DFT results

Crystal & Space group & Theory & Result & experiment \\
\hline
cubic Co$_2$ZrAl & Fm-3m & PBE & crystallographic density D$_x$ 7.01 g/cm3; E$_{compound}$ − E$_{competing}$ phases -36 meV/atom; cohesive energy per atom 5.44 eV/atom; density of states at the Fermi level 0.36 per eV per atom & - \\
tetragonal Sr$_2$TiVO$_6$ & P4/mmm & r²SCAN+U & crystallographic density D$_x$ 5.26 g/cm3; E$_{compound}$ − E$_{competing}$ phases 9 meV/atom; density of states at the Fermi level 0.10 per eV per atom & - \\
CoB & I41/amd & r2SCAN & crystallographic density D$_x$ 7.55 g/cm3; E$_{compound}$ − E$_{competing}$ phases 36 meV/atom; cohesive energy per atom 5.71 eV/atom; density of states at the Fermi level 0.38 per eV per atom & CoB (orthorhombic, Pnma): density 7.32 g/cm³ \\
orthorhombic Sr$_4$BiBr$_5$ & Immm & r²SCAN+rVV10 & crystallographic density D$_x$ 4.41 g/cm3; E$_{compound}$ − E$_{competing}$ phases 45 meV/atom; cohesive energy per atom 3.85 eV/atom & - \\
orthorhombic K$_4$Cu$_4$S$_5$ & Cmmm & r2SCAN & crystallographic density D$_x$ 3.18 g/cm3; E$_{compound}$ − E$_{competing}$ phases 55 meV/atom; cohesive energy per atom 3.40 eV/atom; density of states at the Fermi level 0.57 per eV per atom & - \\
monoclinic CoTeO$_4$ & P2$_1$/c & r²SCAN+U+rVV10 & crystallographic density D$_x$ 6.25 g/cm3; E$_{compound}$ − E$_{competing}$ phases -77 meV/atom & - \\
cubic Cs2F6HgTi & Fm-3m, #225 & r²SCAN+U & crystallographic density D$_x$ 4.69 g/cm3; E$_{compound}$ − E$_{competing}$ phases 87 meV/atom & - \\
tetragonal KPt$_4$B$_4$ & I4/m & PBE & crystallographic density D$_x$ 11.33 g/cm3; E$_{compound}$ − E$_{competing}$ phases 4 meV/atom; cohesive energy per atom 5.54 eV/atom; density of states at the Fermi level 0.33 per eV per atom & - \\